First-principles data

crystal; case; method; remark; result
surface reaction CH3CH2CH2CH_ads → CH3CH2CH2C_ads + H_ads on single-crystal Ru(10-11); -; harmonic transition-state theory on optB88-vdW//rev-vdW-DF2; the same calculation in rev-vdW-DF2 missed its lab check on barriers; "lg(k_fwd/s⁻¹) at 200 °C 11.7; lg(k_fwd/s⁻¹) at 300 °C 12.0; lg(k_fwd/s⁻¹) at 400 °C 12.2; log10 k_b (s⁻¹ per site, unit coverages) at 300 °C 3.6"
amorphous InGaZnO4 of low density (5.53 g/cm³); metal atom (of those within 4 Å) whose 1s level changes most at interstitial H (charge +1); LAK ΔSCF on r²SCAN geometries; "not checked against measurements; a learned potential made the glass; some sites include a lasting rearrangement of the glass"; "Ga 2p XPS BE shift variability between sites where the probed atom is Ga (1 SD, n = 10) 0.29 eV; In 3d XPS BE shift variability between sites where the probed atom is In (1 SD, n = 11) 0.32 eV"
hydroxylated monoclinic HfO2(-111) surface (2.3 terminal OH/nm², 2.3 bridging OH/nm²); "O atom (in C6H18HfN3O3; bonded to 2 O) of the adsorbed product of the step O-Hf(NMe2)3* + O3 → O-Hf(NMe2)2(NMeCH2-OOOH)* (earlier: Hf(NMe2)4 binds at O-H and loses NMe2 as HNMe2), adsorption density 0.76 nm⁻²"; r²SCAN ΔSCF on r²SCAN+rVV10 geometries; "its lab check passed, but had no case like this; the product may have lower forms"; O 1s BE shift from the substrate line (initial-state part only) 3.96 eV
gas-phase reaction ZrCp2(NEtMe)2 → ZrCp2(NEtMe) + NEtMe; -; a collision-limit estimate on r²SCAN-D4//PBE0-D3(BJ); not checked against measurements; "upper bound on log10(k∞/s⁻¹) at 200 °C -8.1; upper bound on log10(k∞/s⁻¹) at 300 °C -3.0; upper bound on log10(k∞/s⁻¹) at 400 °C 0.6"
surface reaction CH3NC(CH3)NCHO_ads → CH3NC(CH3)NCO_ads + H_ads on single-crystal Cu(111); -; RPBE//rev-vdW-DF2; not checked against measurements; ΔE of reaction with adsorbates at infinite separation 0.80 eV
a single Pt adatom on Pt(110)-(1×2), with missing rows; -; r²SCAN+rVV10; "the program warned about an electronic state; the slab's magnetism may be an artefact"; "adatom–Pt bond length (shortest) at the lowest-barrier diffusion transition state 2.48 Å; perpendicular height at the transition state for the most favourable hop, referenced to the clean surface's highest atom 1.10 Å; QTAIM (Bader) charge at the saddle point of the lowest-barrier hop -0.07 e; magnitude of the adatom's Hirshfeld spin moment at the transition state of the lowest-barrier hop 0.02 μB"
lithium ad-atom on a single freestanding sheet of 2H-phase WSe2; -; dielectric-dependent range-separated hybrid r²SCAN; "depends on the cell's size; such values missed their lab check"; "(+1/0) defect level above the top of the valence band 1.84 eV; (+1/0) defect level below the bottom of the conduction band 0.74 eV; vacuum-aligned ε(+1/0) -3.93 eV"
SiO2(101) surface in the α-cristobalite phase with a silanol number of 4.9 OH/nm² (single silanols); etch step (*CH2)SiF2(CH3) + H2O(g) → *CH3 + SiF2(CH3)(OH)(g) (H2O breaking the last Si-C back bond), cell area 1.63 nm²; transition-state theory on RPBE//r²SCAN+rVV10; r2SCAN+rVV10 missed its lab check on barriers; "log10 of the elementary-step rate per free surface site in s⁻¹ from the gas at p = 1 Torr and T = 25 °C -33.2; log10 of the elementary-step rate per free surface site in s⁻¹ from the gas at p = 1 Torr and T = 250 °C -18.4; log10 of the elementary-step rate per free surface site in s⁻¹ from the gas at p = 1 Torr and T = 600 °C -10.4; common logarithm of the rate coefficient in s⁻¹ for crossing the barrier from the adsorbed state at 25 °C -26.4; common logarithm of the rate coefficient in s⁻¹ for crossing the barrier from the adsorbed state at 250 °C -9.9"
nitrided SiO2/4H-SiC(11-20); "N atom (bonded to 3 Si at 1.76 to 1.78 Å; 1.8 Å from the defect's centre; 0.9 Å into the 4H-SiC from the interface) at a Si dangling bond (backed by two C and one N) (charge 0; spin moment 1 μB; 0.7 Å into the 4H-SiC from the interface) in a stack"; HSE06 ΔSCF; "atoms' shifts narrowly missed their lab check; one small model of the interface; the mean of any spin-split line"; N 1s binding energy shift with respect to the same atom without the defect -0.02 eV
gas-phase reaction SnH3Et → SnH2Et + H; -; a collision-limit estimate on r²SCAN-D4//PBE0-D3(BJ); not checked against measurements; "upper bound on log10(k∞/s⁻¹) at 200 °C -17.0; upper bound on log10(k∞/s⁻¹) at 300 °C -11.1; upper bound on log10(k∞/s⁻¹) at 400 °C -6.9"
hydroxylated α-Al2O3(0001), with 15.3 bridging OH per nm²; "reaction O-H* + O-Zr(NMe2)3* → (O)2Zr(NMe2)2* + HNMe2 (later ligand exchange; following O-H* + Zr(NMe2)4 → O-Zr(NMe2)3* + HNMe2; the grafted Zr is bonded to one O and two OH of the surface), 1.37 nm² cell"; ωB97M-V//r²SCAN+rVV10; r2SCAN+rVV10 missed its lab check on barriers; "E_a 0.18 eV; reverse reaction barrier relative to the adsorbed product state 0.31 eV; overall activation energy, largest rise from any state to a later one, with desorption included 0.87 eV"
amorphous Ga2O3 containing an O_i defect; site optimized at q = 0 to a peroxide unit, with Ga neighbors 2.07 and 2.08 Å from one O and 1.92 and 1.96 Å from the other; DFT-r2SCAN; "a learned potential made the glass; not checked against measurements, and a related check on crystals missed; a single hole may be bound too weakly; one site in one model"; effective correlation energy U -0.54 eV
bare CoSi2(111), ending in a Si-Co-Si trilayer; C atom (bonded to H, 2 C and Pt, and to Si of the surface) of intact adsorbed Pt(MeCp)Me3, coverage 0.91 per nm²; RPBE ΔSCF on r²SCAN+rVV10 geometries; not checked against measurements; core-level C 1s binding-energy shift (relative to C bonded to H, 2 C and Pt in gaseous Pt(MeCp)Me3, 1.41, 1.43 and 2.33 Å from its heavy neighbours, after adding the adsorbate-free surface's work function) -0.31 eV
amorphous In-Zn-O with In:Zn = 5:1; "O atom (bonded to 4 In; 3.98 Å from the defect) at an O vacancy (charge 0; the missing O was bonded to 3 In; nearest metals In at 1.9 Å, In at 2.5 Å, In at 2.5 Å, In at 3.1 Å and In at 3.3 Å)"; DFT-r2SCAN; "such values missed their lab check; a learned potential made the glass; it may ionize in a larger cell"; "electric quadrupole coupling constant C_Q of the O-17 nucleus -1.50 MHz; EFG asymmetry parameter η 0.53"
H-covered Si(001)-2×1 with unrebonded SB steps; "reaction SiCl4(g) + H* → SiCl3* + HCl(g) (exchange with a surface group; the two bonds swap partners) at a surface Si atom at a step's edge, 4.73 nm² cell"; transition-state theory on HSE06-D3(BJ)//r²SCAN+rVV10; not checked against measurements; "common logarithm of the barrier-crossing frequency per free site, in s⁻¹, from the gas at 1 Torr and 400 °C -13.5; common logarithm of the barrier-crossing frequency per free site, in s⁻¹, from the gas at 1 Torr and 600 °C -9.8; common logarithm of the barrier-crossing frequency per free site, in s⁻¹, from the gas at 1 Torr and 800 °C -7.5; common logarithm of the barrier-crossing frequency per free site, in s⁻¹, from the gas at 1 Torr and 1000 °C -5.8; log10 of the rate coefficient in s⁻¹ for crossing the barrier out of the adsorbed state at 400 °C -5.6; log10 of the rate coefficient in s⁻¹ for crossing the barrier out of the adsorbed state at 600 °C -1.4"
single-atom Cr on a free-standing graphene monolayer with a 4-atom vacancy (central C + 3 first neighbours); -; HSE06+rVV10 on r²SCAN+rVV10 geometries; the same calculation in r2SCAN+rVV10 missed its lab check; "binding energy at the most stable site, relative to the free atom (positive = bound) 3.08 eV; energy at the most stable site relative to an adatom on the pristine sheet -2.82 eV"